ordered BeHg2Te0.5Se2.5 (Cm, No. 8), ε_biax = -3% in the (001) plane by PET-OMAD-S+D3(BJ) (machine-learned potential) → energy relative to the unstrained cell 14.88 meV/atom, mean in-plane stress, positive in tension -3.369 GPa
Ga2SiSe (I-42d, No. 122), ε_biax = -1% in the (100) plane by SevenNet-l3i5 (machine-learned potential) → energy relative to the unstrained cell 1.032 meV/atom, mean in-plane stress, positive in tension -0.675 GPa
PtPd2 (Cmcm, No. 63), uniaxial strain ε = -1.5% along [001] by EAM (force field) → energy relative to the unstrained cell 1.202 meV/atom, uniaxial stress, positive in tension -1.724 GPa
Ga2O3 (R3m), -1.5% biaxial strain in the (0001) plane, other dimensions held by PBEsol → energy relative to the unstrained cell 8.568 meV/atom, mean in-plane stress, positive in tension -8.845 GPa
CuSc2O (R3m, No. 160), ε_biax = -1.5% in the (0001) plane by SevenNet-0 (machine-learned potential) → energy relative to the unstrained cell 3.685 meV/atom, mean in-plane stress, positive in tension -3.081 GPa
Zn2STe (P3m1), +1.2% biaxial strain in the (11-20) plane by PET-OMat-S (machine-learned potential) → energy relative to the unstrained cell 2.093 meV/atom, mean in-plane stress, positive in tension 1.137 GPa
orthorhombic GeS (Pnma), +1.6% uniaxial strain along [001], other dimensions held by rVV10 → energy relative to the unstrained cell 0.650 meV/atom, uniaxial stress, positive in tension 0.574 GPa
Ge3Se4O2 (P1), +1.2% biaxial strain in the (010) plane by PET-OMAD-S (machine-learned potential) → energy relative to the unstrained cell 1.264 meV/atom, mean in-plane stress, positive in tension 0.741 GPa